Calculated properties

trigonal ordered ZnS0.25Se0.75 (P3m1, No. 156), neutral vacancy on the Se sublattice (site 2 of 3), 32-atom cell, from the pure elements / DFT-HSE06 / defect formation energy: 3.87 eV
Ca3STe2 (P63/mmc), (10-10) surface, 11.0 Å film / sX-LDA (remark: doubtful: the cells may differ in a second way, such as a distortion that only some of them made, so their differences needn't come from the stated change) / electron affinity: 3.76 eV